We ran r2SCAN meta-GGA on monoclinic ZnPt₃Si₅ (space group C2/c) and found that its volume is 15.9 Å³ per atom.
When YB3O6 (space group P21) is calculated with HSE06 hybrid DFT, the theoretical band gap is 7.01 eV.
We ran r2SCAN+U on cubic Mn₃Zn₂O₈ (space group P4₃32) and found that its bulk modulus is 160 GPa.
We ran r2SCAN meta-GGA on the (0001) face of rhombohedral Al₃IrZr₂ (space group R3̄m) and found that its surface energy is 2.09 J/m².